Ba16TiOsW6O40 (space group Cm)
functional: HSE06 hybrid DFT
calculated band gap Eg: 1.88 eV

Pt2AuSn2Te2 (space group P-3m1)
functional: r2SCAN meta-GGA
calculated band gap Eg: 0.00 eV